With B3LYP-D4/C-PCM, we obtain for the first transition state in the aqueous cleavage of the Si-N bond of Si(NH2)3-NHSiF3 (a cluster model of silicon nitride) by F⁻ (3 further explicit waters, etchant at 1 mol/L, associative path; at this point: Si-F forms) a silicon–nitrogen separation along the bond to the leaving group of 1.788 Å, an absolute value of the imaginary frequency of 132 cm-1, a forming Si–F bond distance of 2.330 Å and an angle between the forming bond and the leaving-group bond of 179 degrees.